{"compound": "Sc4AlGaN6", "space_group": "C2/m", "method": "WC", "remark": "doubtful: it includes the strain energy of another functional's geometry", "energy of mixing from Sc2AlN3 and Sc2GaN3 in the Immm structure [meV/atom]": -0.454}